Computed values

1. Hf$_3$MoN (space group Pm$\bar{3}$m): DFT (PBEsol) density of states within about 0.2 eV of the Fermi energy 0.570 states/eV per atom, Hill-averaged shear modulus G$_H$ 86.80 GPa, E$_{Hill}$ 225.8 GPa, c$_{11}$ 282.2 GPa, c$_{12}$ 142.2 GPa, c$_{44}$ 100.3 GPa
2. NaCl-type CdSe, +1.2% biaxial strain parallel to (110): PBEsol+SOC density of states within about 0.2 eV of the Fermi energy 0.318 states/eV per atom, average Fermi velocity 3.862 10⁵ m/s
3. Ga$_4$PAsSb$_2$ (space group R3m), under 6 GPa: optB88-vdW density of states within about 0.2 eV of the Fermi energy 0.029 states/eV per atom
4. La$_2$MgCd (space group P4/mmm): DFT (PBEsol) density of states within about 0.2 eV of the Fermi energy 1.096 states/eV per atom, average Fermi velocity 2.920 10⁵ m/s, Hill-averaged shear modulus G$_H$ 19.34 GPa, E$_{Hill}$ 50.39 GPa, c$_{11}$ 52.83 GPa, c$_{12}$ 38.96 GPa
5. Cu2ZrP2 (space group P-3m1), on the lattice of Cu2ZrAs2: hybrid DFT (HSE06) density of states within about 0.2 eV of the Fermi energy 0.086 states/eV per atom
6. Ta$_4$Cr (space group R$\bar{3}$m): OFR2 density of states within about 0.2 eV of the Fermi energy 1.108 states/eV per atom
7. CaTi$_2$N$_3$ (space group Immm): TM density of states within about 0.2 eV of the Fermi energy 0.381 states/eV per atom
8. Ta$_3$W$_2$Ti (space group Cmm2): r2SCAN+rVV10 density of states within about 0.2 eV of the Fermi energy 1.087 states/eV per atom
9. Ba$_2$CoSn (space group R3m): vdW-DF-cx density of states within about 0.2 eV of the Fermi energy 1.177 states/eV per atom, average Fermi velocity 2.060 10⁵ m/s, spin polarization ratio near the Fermi energy -2.86 %, max. atomic spin moment m$_s$ 0.233 Bohr magnetons
10. PtCd3 (space group Pmmm), on the lattice of PtAu3: HISS density of states within about 0.2 eV of the Fermi energy 0.229 states/eV per atom, average Fermi velocity 13.05 10⁵ m/s
11. Zr$_2$Nb$_5$ (space group R$\bar{3}$m): optB88-vdW density of states within about 0.2 eV of the Fermi energy 1.750 states/eV per atom
12. HfRuCuSi$_2$ (space group I$\bar{4}$m2), +2.25% (001) biaxial strain, out-of-plane dimension fixed: SCAN density of states within about 0.2 eV of the Fermi energy 0.640 states/eV per atom
13. CoAl$_7$ (space group Fm$\bar{3}$m), in the CoPd$_7$ lattice: DFT (r2SCAN) density of states within about 0.2 eV of the Fermi energy 0.509 states/eV per atom, max. atomic spin moment m$_s$ 0.238 Bohr magnetons
14. SrPdAg$_4$ (space group P$\bar{6}$m2), -2% biaxial strain parallel to (10$\bar{1}$0): DFT (PBEsol) density of states within about 0.2 eV of the Fermi energy 0.283 states/eV per atom, E$_{strain}$ 8.418 meV/atom, mean biaxial stress (tension positive) -3.324 GPa
15. SnSTe (space group C2/m), +0.8% biaxial strain parallel to (100): hybrid DFT (HSE06) density of states within about 0.2 eV of the Fermi energy 0.109 states/eV per atom
16. Ru$_3$Ga (space group Fm$\bar{3}$m): WC density of states within about 0.2 eV of the Fermi energy 0.910 states/eV per atom, average Fermi velocity 2.301 10⁵ m/s, spin polarization ratio near the Fermi energy -14.80 %, max. atomic spin moment m$_s$ 0.910 Bohr magnetons